Computed values

compound, space group, functional, remark, theoretical band gap [eV]
CaBa3H7, "Cmcm, #63", HSE, -, 0.00
ordered Na0.5Li1.5PaTe3, "C2/m, #12", HSE, -, 1.47
IrAgTl2Cl6, "Fm-3m, #225", HSE, -, 2.19
BiAc2HO, "I-4m2, #119", HSE, -, 0.18
Na3Mg2TaO6, C2/m, HSE, -, 6.09
Sr3Lu4O9, R3, HSE, -, 4.97
Ga3O3N, "P-6, #174", HSE, -, 2.67
KMgBe2F8, P-1, HSE, -, 2.95
lithium hexafluorogermanate (Li2GeF6), "P4_2/mnm, #136", HSE, -, 8.81
GaBaPO, "P3m1, #156", HSE, -, 2.40
Co2MgAgF8, "Amm2, #38", HSE, -, 0.88
ReTlLiBr6, "P-31c, #163", r2SCAN+rVV10, -, 1.65
KTbGeS4, P21, HSE, 4f levels left out, 3.43
Ni4MgSr2Ge3, "P-4m2, #115", r²SCAN, -, 0.00
LaTm3S6, P21/m, HSE, 4f levels left out, 1.80
BaSbCl, "P2_1/m, #11", HSE, -, 0.00
CdSrSbH, "P3m1, #156", HSE, -, 1.73
Na2LiCuBr5, Cmc21, r2SCAN+U+rVV10, -, 0.70
Al6Sc2Y, "P6/mmm, #191", r²SCAN, -, 0.00
Mg3B7O13F, R3c, HSE, -, 7.06
C10H15AuClOP, "P-1, #2", HSE, -, 4.62
C11H18N2Sn, "P-1, #2", HSE, -, 3.93
PdRhLaAs2, "P4/nmm, #129", HSE, -, 0.00
AlY4Ge4, "C2/m, #12", r²SCAN, -, 0.00